First-principles data

Q: What does HSE06 hybrid DFT give for $\mathrm{Ni_{Cr}}$ (site 1 of 2) in CaCr$_{2}$HfO$_{6}$ (R3, no. 146) (1 in every 8 substituted) (remark: doubtful)?
A: The calculated largest eigenvalue gap in the neighborhood of the Fermi level is 3.691 eV, the calculated energy gap between occupied and unoccupied states is 0.000 eV, the net magnetic moment of the simulation cell (spin only) is 4 μB and the largest on-site spin moment is 2.818 μB.

Task: estimate the r2SCAN meta-GGA result for $\mathrm{Se_{Te}}$ in CsRbHgTe (F$\bar{4}$3m, no. 216) (1 in every 8 substituted).
Answer: calculated largest eigenvalue gap in the neighborhood of the Fermi level 2.160 eV and calculated energy gap between occupied and unoccupied states 2.160 eV